DFT results

At the r²SCAN+D3(BJ) level, ScBi$_{3}$Sb$_{2}$Se$_{9}$ in P3m1 shows a hole mass (harmonic mean over directions) of 0.458 m_e. According to DFT-PBEsol, LiLuPdGe in F-43m (remark: doubtful) has a static permittivity of 27.1. According to DFT-PBEsol, BaPtTeO6 in P312 has an energy of formation of -1.53 eV per atom. According to DFT (LDA), Ir$_{2}$NiSn in P4/mmm (remark: without LO-TO splitting) has a top optical phonon of 228 cm⁻¹.